Within PBEsol, a Sb dopant on a Te site (Sb<sub>Te</sub>) in Hg<sub>3</sub>Te<sub>2</sub>Br<sub>2</sub> in I2<sub>1</sub>3, no. 199 (1 in 8) is found to have a largest spin moment on one atom of 0.191 μB.

HgPb<sub>3</sub>S<sub>4</sub> in Pm-3m, no. 221 was studied in PET-OMat-S (machine-learned potential), where its formation energy equals -0.4 eV/atom.

Within PET-MAD-S 1.6 (machine-learned potential), a neutral Sb vacancy (site 4 of 6) in Ga2AlSb3 in Pm (24-atom cell, from the pure elements) is found to have a formation energy of 3.4 eV.

The (11-20) surface of InAl2Sb3 in P3m1 (8.8 Å film) was studied in LDA, where its electron affinity equals 4.3 eV.